Computed values

## monoclinic PSSeZr$_{2}$ (space group No. 10)
PET-OMat-S (machine-learned potential) results
remark: doubtful: it includes the strain energy of another functional's geometry
ΔH$_{f}$: -1.4 eV per atom

## tetragonal Al$_{5}$CoLa (space group No. 123)
HSE06 hybrid DFT results
ΔH$_{f}$: -0.3 eV per atom